Simulation summary

C$_5$Si$_3$ (space group Amm2)
functional: HSE06
lowest optical-branch frequency at the BZ center (negative for an imaginary mode): 128.0 cm⁻¹

zinc oxide (space group F$\bar{4}$3m), shear strain of +3.38% between the [001] and [110] directions
functional: r2SCAN
mean NN distance: 1.976 Å
shortest Zn–neighbor distance in the first coordination shell: 1.976 Å
distance from zinc to the furthest atom in its first coordination sphere: 1.978 Å

CdInAsS (space group R3m)
functional: PET-OMAD-S (machine-learned potential)
bulk modulus: 56 GPa

Li3Te (space group Pm-3m), on the lattice of Ag3Te
functional: HISS+SOC
theoretical energy band gap: 0.0 eV

TiGeO4 (space group C2/m)
functional: HSE06
lattice constant a: 10.04 Å
unit-cell edge length b: 3.752 Å
cell parameter along the c axis: 7.435 Å
ρ: 4.717 g cm⁻³
mean NN distance: 1.890 Å
lattice angle β of the conventional cell: 111.9 °

Mo$_2$TiSi$_3$ (space group Amm2)
functional: r2SCAN
distance from molybdenum to the furthest atom in its first coordination sphere: 3.226 Å

Y$_2$PdGa (space group Amm2)
functional: MACE-MPA-0 (machine-learned potential)
average volume per atom: 23 A^3/atom

RhNi2Al3 (space group P-3m1)
functional: r2SCAN
ρ × λ parallel to the c axis: 7.638 10⁻¹⁶ Ω m²